[PBE+D3] MgZn7S8 in P3m1: me* = 0.18 m_e
[SCAN] GaTeCl in Pnnm, orthorhombic, 2D sheet, layer number N = 1: me* = 0.30 m_e
[DFT-PBE] Al5SbP3As in P1 (remark: doubtful): me* = 0.32 m_e
[DFT-r2SCAN] GaAlIn3Sb5 in Cm, monoclinic: me* = 0.03 m_e
[PBEsol+U] ordered ZnSe0.4Te0.6 in R3m, rhombohedral: me* = 0.11 m_e
[MS2] Sr2PbAl3Ge3H3 in R3, rhombohedral: me* = 0.27 m_e
[DFT-PBEsol] Li9BiSb2 in Immm, orthorhombic (remark: doubtful): me* = 0.36 m_e
[DFT-PBEsol] Zn3CdS2Se2 in Pm, monoclinic: me* = 0.10 m_e
[DFT-PBE] Cs3KPt2C4 in P3m1, trigonal: me* = 0.38 m_e
[rev-vdW-DF2] Ga2TeS in R3m, sheet, 2 layers (remark: doubtful: the gap is so narrow that the bands may be inverted): me* = 0.17 m_e
[TPSS] Sn2SSe3 in Cm, sheet, 2 layers (remark: doubtful): me* = 0.32 m_e
[DFT-PBE] InGaAl4N6 in Pm, monoclinic: me* = 0.23 m_e
[DFT (LDA)] SnSiGe2O8 in P-1, triclinic: me* = 0.28 m_e
[GLLB-SC] alpha-MgCl2 in R-3m, sheet, 3 layers: me* = 0.40 m_e
[DFT-PBEsol] In2Al3As4P in Imm2: me* = 0.08 m_e
[PBE+D3(BJ)] ordered In1.5Al0.5O3 in R3, rhombohedral: me* = 0.21 m_e
[DFT-r2SCAN] BaCu2O2 in I41/amd, tetragonal: me* = 0.37 m_e
[DFT-r2SCAN] Mg2SnSiO6 in R3, rhombohedral: me* = 0.40 m_e
[DFT (LDA)] Pb3SnGe2P6 in P31m, trigonal: me* = 0.30 m_e
[rSCAN] Rb2Mg8YLuSb8 in C2/m: me* = 0.28 m_e
[DFT-PBEsol] K2Y2SO3 in Pm, monoclinic (remark: doubtful): me* = 0.54 m_e
[r2SCAN+rVV10] InGaS2 in R3m, sheet, 1 layer: me* = 0.23 m_e
[DFT-r2SCAN] BaCaCu4O4 in I-4m2, tetragonal (remark: doubtful): me* = 0.45 m_e
[PBE+D3(BJ)] BiSbSeTe2 in R3m, sheet, 2 layers: me* = 0.09 m_e